DFT results

YMn₃Ga₉ [C2/m], under uniaxial strain of -1.5% in the [001] direction by HSE06 → calculated band gap Eg 0.0 eV
LuScNb2Si2 [Pmma] by HSE06 → calculated band gap Eg 0.0 eV
Zn4AlGaO7 [P63/mmc], -3% biaxial strain in the (0001) plane by LC-ωPBE → calculated band gap Eg 8.7 eV
ZnGaAsS [R3m], +1.6% biaxial strain in the (0001) plane by HSE06 → calculated band gap Eg 1.8 eV
Ca₃Sc₂O₆ [I4/mmm], constrained to the Sr₃Sc₂O₆ lattice by PBEsol → calculated band gap Eg 2.4 eV
Be₂SSe [I4̄2d], (100)-plane biaxial strain: -2% by PBEsol → calculated band gap Eg 2.4 eV
Nb₃Ru [Pm3̄n], under uniaxial strain of -0.5% in the [111] direction by SG4 → calculated band gap Eg 0.0 eV
CdSnAsSb [Cc], under uniaxial strain of +1% in the [001] direction by optPBE-vdW → calculated band gap Eg 0.0 eV